{"compound": "Heusler Ru2MnGe", "method": "BLYP", "remark": "in its own antiferromagnetic order", "net spin moment [μ_B/atom]": 0.00}
{"compound": "K2Mn(SO4)2·2H2O", "space_group": "P-1", "method": "rev-vdW-DF2", "remark": "in its own antiferromagnetic order", "net spin moment [μ_B/atom]": 0.00}
{"compound": "2-MnP4", "space_group": "P-1", "method": "SCAN", "net spin moment [μ_B/atom]": 0.00}
{"compound": "Li3NiCoMnO6", "space_group": "C2", "method": "LAK", "net spin moment [μ_B/atom]": 0.08}
{"compound": "CeRh3", "space_group": "Pm-3m", "method": "HSE06+D3", "net spin moment [μ_B/atom]": 0.00}
{"compound": "alpha-Sm", "method": "r²SCAN+rVV10", "remark": "in its own antiferromagnetic order; 4f moments left out", "net spin moment [μ_B/atom]": 0.00}
{"compound": "Ti2AlC MAX phase", "space_group": "P63/mmc", "method": "PBE0", "net spin moment [μ_B/atom]": 0.06}
{"compound": "hexagonal Mn5Si3", "method": "LAK", "net spin moment [μ_B/atom]": 1.85}
{"compound": "Ba4Ru3O10", "space_group": "Cmce", "method": "HSE06", "remark": "in its own antiferromagnetic order", "net spin moment [μ_B/atom]": 0.00}
{"compound": "ErFeO3", "space_group": "Pnma", "method": "r²SCAN+rVV10", "remark": "in its own antiferromagnetic order; 4f moments left out", "net spin moment [μ_B/atom]": 0.00}
{"compound": "Sc5Pb3", "space_group": "P63/mcm", "method": "vdW-DF-cx", "net spin moment [μ_B/atom]": 0.00}
{"compound": "AlV4S8", "space_group": "F-43m", "method": "PBE0", "net spin moment [μ_B/atom]": 0.54}
{"compound": "1T-FeI2", "method": "BEEF-vdW", "remark": "in its own antiferromagnetic order", "net spin moment [μ_B/atom]": 0.00}
{"compound": "BaCuB2O5", "space_group": "C2", "method": "r²SCAN+D3", "net spin moment [μ_B/atom]": 0.11}
{"compound": "Eu3In2P4", "space_group": "Pnnm", "method": "r²SCAN+D3", "net spin moment [μ_B/atom]": 2.33}
{"compound": "L21 Co2MnGe", "method": "BEEF-vdW", "net spin moment [μ_B/atom]": 1.25, "expt.": "saturation moment per atom = 1.27 μB (magnetisation measurement)"}